DFT results

## VCrKO6 [P-1, no. 2]
GGA-PBEsol results
net spin moment: 0.00 Bohr magnetons per atom

## Rb2AsTe3 [P-1, no. 2]
r2SCAN+rVV10 results
net spin moment: 0.00 Bohr magnetons per atom

## OsRuCr [Ama2, no. 40]
r²SCAN results
net spin moment: 0.00 Bohr magnetons per atom

## NdPS4 [I4_1/acd, no. 142]
r²SCAN results
remark: 4f moments left out
net spin moment: 0.00 Bohr magnetons per atom

## WTa2GeC [Cmcm, no. 63]
r²SCAN results
net spin moment: 0.00 Bohr magnetons per atom

## YNaCs2Br6 [I4/m, no. 87]
r2SCAN+rVV10 results
net spin moment: 0.00 Bohr magnetons per atom

## AlCuSr2O4 [P4/mmm, no. 123]
r²SCAN results
net spin moment: 0.00 Bohr magnetons per atom

## SrLiSb [Pnma, no. 62]
r2SCAN+D3 results
net spin moment: 0.00 Bohr magnetons per atom

## SrAg2GeSe4 [I222, no. 23]
r²SCAN results
net spin moment: 0.00 Bohr magnetons per atom

## monocalcium gallate (CaGa2O4) [Fd-3m, no. 227]
r2SCAN+U results
net spin moment: 0.00 Bohr magnetons per atom

## FeK2SbSe4 [C2/m, no. 12]
r2SCAN+rVV10 results
net spin moment: 0.00 Bohr magnetons per atom

## Al2PdCa [Cmcm, no. 63]
r²SCAN results
net spin moment: 0.00 Bohr magnetons per atom

## Ca2Li4RbSb3 [R-3m, no. 166]
r²SCAN results
net spin moment: 0.00 Bohr magnetons per atom

## NbNiSe3 [P2_1/m, no. 11]
r2SCAN+rVV10 results
net spin moment: 0.00 Bohr magnetons per atom

## IrTaSi [F-43m, no. 216]
r2SCAN+rVV10 results
net spin moment: 0.00 Bohr magnetons per atom

## Ni2CaAs2 [I4/mmm, no. 139]
r2SCAN+rVV10 results
net spin moment: 0.00 Bohr magnetons per atom

## cobalt sulfoantimonide (CoSbS) [R3m, no. 160]
r²SCAN results
remark: the magnetic order is undecided
net spin moment: 0.00 Bohr magnetons per atom

## Sc2Ti2B5C [P-3m1]
GGA-PBEsol results
net spin moment: 0.00 Bohr magnetons per atom

## PtRb2S2 [Immm, no. 71]
r2SCAN+rVV10 results
net spin moment: 0.00 Bohr magnetons per atom

## CrYB4 [Cmmm, no. 65]
r²SCAN results
net spin moment: 0.00 Bohr magnetons per atom

## NbBr2Cl2 [P-1, no. 2]
r2SCAN+D4 results
net spin moment: 0.00 Bohr magnetons per atom

## RuFeBa2O6 [P6_3mc, no. 186]
r²SCAN results
net spin moment: 0.20 Bohr magnetons per atom

## MgLi2Cl4 [Fd-3m, no. 227]
GGA-PBE results
net spin moment: 0.00 Bohr magnetons per atom

## GeNBr [P2_1, no. 4]
r2SCAN+rVV10 results
net spin moment: 0.00 Bohr magnetons per atom